NbMoSi4C6 in Pmm2, No. 25 by MACE-MPA-0 (machine-learned potential) (remark: doubtful: the cell is unstable against strain in DFT) => arithmetic mean of the Voigt and Reuss shear moduli 83.84 GPa, VRH Young's modulus 219.8 GPa, polycrystalline Poisson's ratio ν (Hill average) 0.311, polycrystalline longitudinal sound velocity 8.199 km s⁻¹, shear sound speed (polycrystalline) 4.293 km s⁻¹, ΘD (elastic) 636.1 K